First-principles data

Calculations on a vacancy on the P sublattice (VP) in c-BP with HSE06 hybrid DFT yield a transition level above valence band (-1/-2) of 1.32 eV and a transition level below conduction band (-1/-2) of 0.64 eV.